Calculated properties

compound, space group, case, method, remark, result
clean tungsten (110) surface, -, "ordered monolayer of the sulfonic acid C18H38O3S (R-SO3H → RSO3* + ½ H2, R = octadecyl), packing density 4.04 molecules/nm², 2 per supercell", r2SCAN+rVV10 on rev-vdW-DF2 geometries, "this kind of calculation missed its lab check; such changes were mostly too negative; its size may be too small, as electrons may leak into the layer", work function change upon coating -3.46 eV
bare Mo(110) surface, -, "surface Mo atom (bonded to 10 Mo, and to Si of the adsorbate; level with the adsorbate-free surface's top heavy atom) beside reacted SiMeCl3 (split into CH3Si (on Mo) and 3 × Cl (on Mo)), coverage 0.89 × 10¹⁴ cm⁻²", r2SCAN+rVV10, other products may be lower, min. Mo-Mo bond distance 2.64 Å; longest Mo–Mo bond length 3.27 Å; Mo(surface)-Si(adsorbate) bond distance 2.42 Å
"aqueous cleavage of the Si-Si bond of Si(OH)-Si at a corner of a ten-atom cage cut from silicon and capped with H, as on a (111) face (a cluster model of silicon) by F⁻ with NH4⁺", -, "microsolvated by 3 additional H2O, c(preassociated etchant) = 1 mol/L, associative path", ωB97M-V/SMD//B3LYP-D4, this method missed its lab check, "free energy of the pre-reaction complex with respect to the isolated reactants at 25 °C 16.5 kJ/mol; G_rel of the 1st TS (forming Si–F bond, 25 °C, zero at separated reactants) 48.8 kJ/mol; ΔG of the first intermediate (adduct) vs. separated reactants at 25 °C 33.7 kJ/mol; Gibbs free energy of the second intermediate (bond cleaved, new group on the central atom) relative to the separated reactants at 25 °C 44.3 kJ/mol; relative Gibbs energy of the third transition state (hydrogen transfer, 25 °C, separated reactants = 0) 68.2 kJ/mol; Gibbs free energy of the product complex relative to the separated reactants at 25 °C -47.2 kJ/mol"
a-BN (sp²), -, "reaction B-N + HBr → B-Br + H-N of one molecule with one B-N bond, for cleavage of one 1.44 Å bond selected for a low transition-state energy, where the attacked B has 3 N neighbors and the departing N has 3 B neighbors, with angles of 106° and 112° to the bond at that N", PBE0-D3(BJ) on r2SCAN+rVV10 geometries, the same calculation in r2SCAN+rVV10 missed its lab check on reaction energies; the glass is a bond-switching model; the molecule falls apart with no barrier; the attacked bond doesn't fully break, "ΔE_rxn (vs. free molecule + empty glass, negative = favourable) -1.27 eV"
reaction Sc(Me-amd)Cp2* → Sc(Me-amd)(Cp)* + (Cp)* on Al/Sc-terminated Al3Sc(111) precovered with 2.0 (Cp) per nm², -, "2.03 nm² cell, Me-amd: N,N'-dimethylacetamidinate", harmonic transition-state theory on RPBE//rev-vdW-DF2, "the path may rise further; any barrier to entering the layer is left out; only an estimate, as no saddle converged; may be too fast, as any rise to the separated fragments isn't counted", "log10(reaction probability per collision from the gas) at 300 °C, site blocking by the layer ignored -23.2"
individual In adatom at the Rh(111) B-step with triangular microfacets, -, -, transition-state theory on RPBE with PBEsol's prefactor, the same calculation in r2SCAN+rVV10 missed its lab check on barriers, hopping rate per path for step descent at 25 °C 2e+07 s⁻¹; hopping rate per path for step descent at 100 °C 1.8e+08 s⁻¹; hopping rate per path for step descent at 250 °C 2.2e+09 s⁻¹; hopping rate per path for step descent at 400 °C 8.8e+09 s⁻¹
Mo3Si, "Pm-3n, #223", "free-standing [100] NW (diameter 0.96 nm), periodic Mo18Si6 cell of 24 atoms, current parallel to the wire, at 300 K", RPBE on rescaled r2SCAN geometries, not checked against measurements, ballistic conductance 6.49 G₀; ballistic conductance per unit cross-sectional area 0.691 ×10¹⁵ S/m²; per-area ballistic conductance ratio (G/A)/(G/A)_bulk 0.860; σ/σ_bulk (same constant τ) 0.472; majority-spin fraction of the ballistic conductance 50 %
amorphous In-Ga oxide (In:Ga = 1:1), -, "In atom (bonded to 4 O; 3.78 Å from the defect) at an O vacancy holding two H (charge 0; as two H on metals; the missing O was bonded to 3 In and 1 Ga; nearest metals In at 1.9 Å, In at 2.1 Å, Ga at 2.4 Å, In at 2.5 Å and In at 3.9 Å)", HSE06 on r2SCAN geometries, "such values missed their lab check, which had only other elements; a learned potential made the glass", indium-115 quadrupolar coupling C_Q 413 MHz
"amorphous Si2N2O surface bearing 1.7 NH2 groups, 3.4 OH groups and 3.4 NH groups per square nanometer", -, "etch step (*NH)2(*O)Si(OH) + HF(g) + HF(g) → (*NH)2(*O)SiF + HF(g) + H2O(g) (HF replacing OH, with a second HF as the proton's relay), at the silicon atom that originally has 1.62 and 1.66 Å Si-O bonds and 1.70 and 1.73 Å Si-N bonds, losing the 1.62 Å bond, 1.18 nm² per cell", r2SCAN+rVV10, "not checked against measurements; its edge-sharing tetrahedra may be unusually reactive; one patch of a glass that a learned potential made; one site of one small amorphous model; the surface is metastable, as it has a lower form", overall reaction energy (isolated reactants to isolated products) -0.28 eV; adsorbed product complex energy with respect to the isolated reactants -1.16 eV; combined desorption energy of the two volatile products 0.88 eV
(101) surface of α-cristobalite SiO2 with 4.9 Q³ silanols/nm², -, "loss peak (mostly the O-H stretch of OH bonded to Hf and Si) in the infrared difference spectrum (after less before, reacting groups only, field normal to the surface, 20 cm-1 line width) of the step O-Hf(OMe)3* → O-HfH(OMe)2* + H2C=O (earlier: Hf(OMe)4 monomer binds at O-H and loses OMe as MeOH), supercell cross-section 1.6 nm²", r2SCAN+rVV10, not checked against measurements; the product may have lower forms, "loss of infrared intensity per cell, expressed as that of a single line of equal height 13 km/mol"
bond scission in Al(CH3)2Cl* to give Al(CH3)Cl* and CH3* on Al-terminated Al3Ta(110) with a pre-existing I adlayer of 5.7 atoms per nm², -, cell cross-section 1.4 nm^2, rev-vdW-DF2, this method missed its lab check on clean surfaces' barriers; the surface itself rearranges; the saddle is mainly another motion than the bond's breaking; the clean surface's value is doubtful; it binds differently on the clean surface, ΔETS relative to the clean surface (gas-phase reference for both) 0.43 eV
amorphous indium tin oxide (In:Sn = 5:1 in atomic ratio) with interstitial hydrogen, -, "EF at CBM, ½H2 as reference state, 155-atom structure no. 5", r²SCAN, "a learned potential made the glass; the activation energy is too high, to judge by measurements on In-Ga-Zn oxides", "E_f + Em (lowest formation energy, long-range migration barrier), q = +1 -0.43 eV"
BaZrO3 perovskite (2 Sc_Zr + 1 O vacancy per 8 f.u.), -, "lowest-energy supercell configuration found, free of stress, orthorhombic Amm2", GGA-PBEsol, not checked against measurements; its symmetry isn't settled, "softest optical mode frequency at Γ (39 atoms per cell, LO-TO splitting not included) 27 cm^-1; frequency of the hardest optical Γ mode in the 39-atom cell with no LO-TO correction 788 cm^-1"
ordered Mg0.5Zn0.5Se, "P-4m2, #115", "molybdenum at an interstitial site, ordered phase of the alloy", r2SCAN+rVV10, the spin is unsure; a lower state may be missing, "number of unpaired electrons in the +3 charge state 3; number of unpaired electrons in the +2 charge state 2; number of unpaired electrons in the +1 charge state 1; number of unpaired electrons in the 0 charge state 0.0; number of unpaired electrons in the -1 charge state 3; Mo site-projected magnetic moment inside the PAW augmentation sphere, defect charge +3 2.48 μ_B"
sixfold-coordinated site on the α-AlF3 (01-12) surface, -, "reaction Al(acac)2* + F* + Hacac(g) → Al(acac)3* + HF(g) at a top Al atom (originally bonded to 6 F), 1.92 nm^2 surface supercell", RPBE//r2SCAN+rVV10, not checked against measurements; a state may be metastable; crowded by its periodic images, ΔE_rxn for the ligand-uptake step 1.19 eV
O interstitial at the coincidence-site interface between Si-terminated CoSi2(111) and N-terminated WC-type TaN(0001), -, "one impurity atom per 0.86 nm², near-coincidence match of 7:12 surface cells, in-plane rotation 10.9°, misfit accommodated by straining TaN -2.2% and -2.2%", r²SCAN, "not checked against measurements; an idealized interface, with no sites tried inside the TaN; a lower structure may exist; the clean interface may be only metastable", energy of the solute at its most stable segregation site minus that at an interstitial site in bulk CoSi2 -1.90 eV
amorphous In-Ga-Zn oxide (In:Ga:Zn = 1:2:1), -, "Ga atom (bonded to 4 O; 3.85 Å from the defect) at interstitial H (charge -1; as a hydroxyl; nearest metals In at 2.5 Å, Zn at 2.6 Å, In at 2.7 Å, In at 2.7 Å and Zn at 2.8 Å)", HSE06 on r2SCAN geometries, "such values missed their lab check; a learned potential made the glass; it may ionize in a larger cell; metals trap two of the electrons, and in HSE06 such forms are almost never as stable as charge +1; includes a lasting rearrangement of the glass", C_Q(⁷¹Ga) 23.2 MHz
amorphous In2O3, -, "O atom (bonded to 3 In at 2.04 to 2.16 Å), defect-free, quenched sample 5", LAK on r2SCAN geometries, such values missed their lab check; a learned potential made the glass, nuclear quadrupole coupling constant C_Q of ¹⁷O 1.74 MHz
Ca segregant at the coincidence interface between Cu(111) and β-Si3N4(0001), -, "one impurity atom per 0.50 nm², near-coincidence match of 9:1 surface cells, in-plane rotation 0°, misfit accommodated by straining Si3N4 -0.3% and -0.3%", r²SCAN, "this method missed its lab check; an idealized interface, with no sites tried inside the Si3N4; the conductor would break within itself first; the fracture surfaces are metastable; includes a transfer of charge that parted faces wouldn't have", "Rice-Wang change in work of separation per solute atom, solute on the Si3N4 fracture surface (negative if embrittling) -2.12 eV; ΔW_sep/A, solute on the Si3N4 fracture surface -0.68 J m-2"
hydroxylated α-Al2O3(0001) (15.3 bridging OH nm⁻²), -, "reaction O-H* + Al(iPr)3 → O-Al(iPr)2* + C3H8 (first ligand exchange), slab area 1.37 nm² per cell", r2SCAN+rVV10, not checked against measurements, "E_ads before reaction (negative = bound) -1.69 eV; overall reaction energy ΔE (isolated reactants → isolated products) -2.83 eV; reaction energy from separated reactants to separated products at the most favorable site found -3.02 eV; reaction energy ΔE from non-interacting reactants to adsorbed products, desorption not included -3.26 eV; E_des of the gas-phase product 0.42 eV"
monoclinic HfO2, -, "niobium–vacancy defect pair (Nb_Hf–Vac_O), charge 0, spin 1/2, on the O site with 4 Hf at a mean 2.20 Å, about C1 symmetry, nucleus: Nb with 6 O at 2.04 to 2.24 Å, part of the defect and with the most spin", PBEsol on HSE06 geometries, -, N↑ − N↓ in the atom's Voronoi cell 0.671 electrons
"MeOH adsorbed on fluorinated MgO(111), with 13.1 bridging F per nm²", -, "molecular adsorption, coverage 1.09 nm⁻²", RPBE-D3//r2SCAN+rVV10, not checked against measurements, adsorbate binding energy Eb (more negative = stronger binding) -0.18 eV
gas-phase reaction HfHCl3 + H2 → HfH2Cl2 + HCl, -, -, CCSD(T)//ωB97X-D3(BJ), the same calculation in ωB97M-V missed its lab check on transition metals' reaction enthalpies, heat of reaction ΔH at 298 K 201.6 kJ/mol
amorphous In-Ga-Zn oxide (In:Ga:Zn = 4:1:1), -, "O atom (bonded to 2 In and 1 Zn at 1.93 to 2.10 Å), defect-free, quenched sample 7", r2SCAN with semicore states, such values missed their lab check; a learned potential made the glass, nuclear quadrupole coupling constant C_Q of ¹⁷O 4.71 MHz